Calculations on a neutral O monovacancy (next to 2 Fe and 2 Ni) in inverse spinel NiFe2O4 (space group Imma) (28-atom supercell) with HSE12s yield a computed E_LUMO − E_HOMO of 1.313 eV, a total spin magnetic moment of the cell of 46 μB and a largest single-site spin moment (m_max) of 4.314 μB.
With r²SCAN, we obtain for Cl6 Nb1 Rb1 (11-20) (space group R-3m) (9.6 Å slab) a conduction band minimum below the vacuum level of 5.21 eV.
Calculations on Au1 Br4 Cs5 (100) (space group I4/mmm) (10.2 Å slab) with HSE12 yield a computed electronic band gap of 3.40 eV.
With r²SCAN, we obtain for Al3 Rh1 (0001) (space group P6_3/mmc) (3.9 Å slab) a surface energy γ of 1.72 J m-2.